DFT results

CaMg2S3 (space group Immm)
functional: LDA
theoretical E$_{g}$: 2.88 eV